Crystal & Case & Functional & Remark & Result \\
\hline
methylated amorphous SiO2 (a model of SiOCH), with 2.8 Si-CH3 and 1.4 OH per nm² & reaction OH* + imidazole → N2C3H3* + H2O, 1.45 nm² cell, gas at 10 Pa & transition-state theory on HSE06-D3(BJ)//r²SCAN+rVV10 & r2SCAN+rVV10 missed its lab check on sticking probabilities; one patch of a glass that a learned potential made; the slab may have a lower form & lg(r$_{net}$ / s⁻¹) per site, competing pathways excluded, T = 150 °C -16.1; lg(r$_{net}$ / s⁻¹) per site, competing pathways excluded, T = 250 °C -13.1; lg(r$_{net}$ / s⁻¹) per site, competing pathways excluded, T = 350 °C -11.0; lg(r$_{net}$ / s⁻¹) per site, competing pathways excluded, T = 450 °C -9.5 \\
amorphous InGaZnO$_4$ cooled from the melt at 3 K/ps & O atom (bonded to 2 Ga and 1 Zn; 3.37 Å from the defect) at an O vacancy holding one H (charge +1; as H on metal; the missing O was bonded to 1 Ga and 3 Zn; nearest metals Ga at 1.8 Å, Zn at 1.9 Å, Zn at 2.9 Å, Zn at 3.1 Å and Ga at 3.3 Å) & HSE06 on r²SCAN geometries & such values missed their lab check; a learned potential made the glass; includes a lasting rearrangement of the glass & C_Q (e²qQ/h) of ¹⁷O 4.78 MHz \\
A15 Zr$_3$Au & structure optimized with r2SCAN & HSE06 & - & Fermi velocity averaged over the Fermi surface 4.63 ×10⁵ m/s \\
gas-phase dissociative ionization e⁻ + BeMe → Be⁺ + CH3 + 2 e⁻ & - & CCSD(T)//ωB97X-D3(BJ) & not checked against measurements & minimum energy thermochemically required for the reaction at 0 K 11.36 eV \\
Ga-O bond breaking by H$_2$SO$_4$(aq) in Ga$_2$O$_3$ modeled as a Ga(OH)$_2$(H$_2$O)-OGa(OH)$_2$(H$_2$O) cluster & microsolvated by 3 additional H2O, c(preassociated etchant) = 1 mol/L, entering ligand first adds to the metal center & ωB97M-V/SMD//B3LYP-D4 & this method missed its lab check; the metal has fewer neighbors than in many solids, so may react far more easily than its film; the metal may hold too few waters; ωB97M-V's barriers on metals are below measured ones; forms with a further bridge, which can be much lower, were left out & ΔG‡ at 25 °C (maximum rise in G from the reactants or any prior minimum) 56.7 kJ/mol; per-bond log10 TST rate (rate in s⁻¹) for 1 M preassociated etchant at T = 25 °C 2.9 \\
aqueous equilibrium [TaO(OH)4(H2O)]⁻ + C6H6O2 ⇌ [TaO(C6H4O2)(OH)2(H2O)]⁻ + 2 H2O & ligand, in any protonation state: catecholate & ωB97M-V/SMD//B3LYP-D4 with 12 explicit outer waters & not checked against measurements, and ωB97M-V/SMD's mean absolute error on binding constants is 1.8 log units & log K at 25 °C 7.8; standard Gibbs free energy change for the reaction at 25 °C -44.5 kJ/mol \\
extra Ba atom in organosilicate glass (SiCOH) with CH$_2$ as a quarter of its bridges & charge state q = 0, lowest-energy site per supercell, averaged over supercells & r²SCAN & this method missed its lab check; the glass is a bond-switching model & separation of the barium atom from its closest neighbor 2.48 Å \\
POF$_3$(a) → PF$_3$(a) + O(a) on the Rh(111) facet & - & rev-vdW-DF2 & - & r(O···P) of the scissile bond in the transition structure 2.14 Å; magnitude of the imaginary frequency at the transition state in the rigid-slab approximation 200 cm⁻¹; q$_{ads}$(TS), net Bader charge -0.62 e; ZPE correction to E$_a$,fwd -0.02 eV \\